First-principles data

## Mg$_6$LaSc intermetallic in P4/mmm, no. 123, Zr$_{Sc}$ center, site fraction 1/4
HSE results
remark: doubtful: it includes the strain energy of another functional's geometry
substitution energy: 0.57 eV

## MnAl12 in Im-3, Fe substituting for Mn, 1 in 4
optB88-vdW results
remark: doubtful: it includes the strain energy of another functional's geometry
substitution energy: 0.04 eV

## 2H-tungsten(IV) telluride in P6$_3$/mmc, no. 194, Sn$_{Te}$ center, site fraction 1/16
rSCAN results
remark: doubtful: it includes the strain energy of another functional's geometry
substitution energy: 2.41 eV

## chromium dinitride in P6$_3$/mmc, no. 194, vanadium atom occupying a chromium lattice site, site fraction 1/18
revTPSS results
remark: doubtful: it includes the strain energy of another functional's geometry
substitution energy: -0.64 eV

## D022 niobium trialuminide, Hf$_{Al}$ center (site 1 of 2), site fraction 1/27
r²SCAN results
substitution energy: 0.93 eV

## Mg$_2$PtSn intermetallic in P4/mmm, no. 123, Al$_{Pt}$ center, site fraction 1/8
MACE-MPA-0 (machine-learned potential) results
substitution energy: 1.68 eV

## fluorite-type PtSn2 in Fm-3m, Ca substituting for Pt, 1 in 8
GGA-PBEsol results
remark: doubtful
substitution energy: 2.40 eV

## In3GaAs4 in Pm, S substituting for As (site 4 of 4), 1 in 16
r²SCAN results
substitution energy: 0.18 eV

## SrPtAl$_6$ intermetallic in P4/mmm, no. 123, Ag$_{Pt}$ center, site fraction 1/4
HSE results
substitution energy: 3.04 eV

## PdNiGe (palladium nickel germanide) in P4/nmm, no. 129, As$_{Pd}$ center, site fraction 1/8
r²SCAN results
substitution energy: 2.48 eV

## AgTeO3 in P21/m, Zn substituting for Ag (6-fold site), 1 in 8
GGA-PBEsol results
substitution energy: -1.18 eV

## Ru2B3 in P63/mmc, Hf substituting for Ru, 1 in 16
GGA-PBEsol results
substitution energy: 0.98 eV

## InAl$_4$P$_3$Sb$_2$ in R3m, no. 160, Sn$_{In}$ center, site fraction 1/4
vdW-DF2 results
substitution energy: 0.96 eV

## D019 WIr3 in P63/mmc, Ru substituting for Ir, 1 in 18
SOGGA results
remark: doubtful: it includes the strain energy of another functional's geometry
substitution energy: -0.03 eV

## BaPtN in P42/mmc, Pb substituting for Pt, 1 in 8
GGA-PBEsol results
substitution energy: 3.11 eV

## Y$_6$AuAg$_5$ intermetallic in P2/m, no. 10, Zn$_{Au}$ center, site fraction 1/4
HSE results
substitution energy: 1.05 eV